DFT results

| Compound | Space group | Functional | Remark | Highest optical phonon frequency at Γ [1/cm] |
|---|---|---|---|---|
| La6GeSe5 | C2/m | PET-OMAD-S (machine-learned potential) | without LO-TO splitting | 162 |
| Mn4FeNi5 | C2/m | MACE-MPA-0 (machine-learned potential) | without LO-TO splitting | 253 |
| HfZrN2O | I4mm | PBEsol | without LO-TO splitting | 775 |
| HgGaTeI | P3m1 | rVV10 | without LO-TO splitting | 230 |
| NbWMo2 | F-43m | PBEsol | without LO-TO splitting | 248 |
| Nb3W | R-3m | PBEsol | without LO-TO splitting | 242 |
| RhPt2Cu8 | C2/m | PBEsol | without LO-TO splitting | 243 |
| Cs2SrSn2S4 | C2/m | PET-OMat-S (machine-learned potential) | without LO-TO splitting | 281 |
| Ni5Si | P-62m | PBEsol | without LO-TO splitting | 336 |
| BaBi2O6 | P-31m | MACE-MPA-0 (machine-learned potential) | without LO-TO splitting | 580 |
| Ta4Au | Fmmm | EAM (force field) | doubtful: it relaxed to a cell whose proportions differ from the given one's by over 8%; without LO-TO splitting | 162 |
| Zr2Sn2S7Se | Pm | PET-MAD-S 1.6+D3(BJ) (machine-learned potential) | without LO-TO splitting | 340 |
| Sb6S2Te7 | C2/m | PET-MAD-S 1.6+D3(BJ) (machine-learned potential) | without LO-TO splitting | 229 |
| Hf6AlN | R-3 | PET-OMAD-S (machine-learned potential) | without LO-TO splitting | 535 |
| Sr2LaAg6 | P6/mmm | PBEsol | without LO-TO splitting | 163 |
| Sr2Ca3Zn2 | C2/m | PBEsol | without LO-TO splitting | 161 |